| Formula | Case | Functional | Zero-point energy [kJ/mol] | Coordination number of Cu |
|---|---|---|---|---|
| [Cu(NO3)3]2- in aqueous media | distorted trigonal planar, singlet, ligand bound by 3 O; ligand, in any protonation state: nitrate | B3LYP-D4/C-PCM with no outer waters | 118.9 | 3 |